{"compound": "Ba2AgSb", "space_group": "Fm-3m", "system": "+3% biaxial strain in the (001) plane, other dimensions held", "method": "optB88-vdW", "E_strain [meV per atom]": 15.15, "average in-plane normal stress (+ tensile, − compressive) [GPa]": 2.060}